Computed values

We ran DFT-HSE06 on O vacancy in Zn3(AsO4)2 [P21/c] (site 4e at 0.28 0.64 0.47) (remark: further charges may be stable) and found that its (+2/0) level relative to the valence band maximum is 2.29 eV and its (+2/0) level's depth below the conduction band minimum is 2.09 eV.
We ran DFT-r2SCAN on the (101) facet of tetragonal Co2Pt3 [I4/mmm] (terminated by Co over Pt) and found that its surface energy is 2.13 J m-2.
When N on O's site in alpha-Bi2O3 [P21/c] (site 4e at 0.28 0.2 0.21) is calculated with r2SCAN with HSE06 band edges, the number of unpaired spins in charge state +3 is 2, the number of unpaired spins in charge state +1 is 0.00, the number of unpaired spins in charge state 0 is 1 and the number of unpaired spins in charge state -1 is 0.00.
When a Te-on-Sb substitution (Te_Sb) in hexagonal Sr3SbBO3 [P63/mmc] is calculated with r2SCAN with HSE06 band edges, the (+1/0) level relative to the valence band maximum is 2.65 eV and the (+1/0) level's depth below the conduction band minimum is 0.28 eV.
We ran DFT-r2SCAN on the (111) facet of D03-ordered Fe3Co (terminated by half a plane of Fe over Fe and Co) and found that its mean of the two principal surface stresses (tension positive) is 1.7 N/m.
When Sn on In's site in spinel ZnIn2O4 [Fd-3m] is calculated with DD-RSH-CAM, the (+1/0) level relative to the valence band maximum is 4.15 eV and the (+1/0) level's depth below the conduction band minimum is 0.03 eV.
We ran DFT-r2SCAN on the (110) facet of tetragonal La5Si4 [P41212] (terminated by half a plane of La over 2 Si) and found that its out-of-plane displacement of outer lanthanum atoms (positive away from the slab centre) is -0.20 Å.
We ran DFT-HSE06 on a H interstitial (H_i) in orthorhombic Cs2RbInP2 [Ibam] and found that its (+1/-1) level relative to the valence band maximum is 1.17 eV and its (+1/-1) level's depth below the conduction band minimum is 0.39 eV.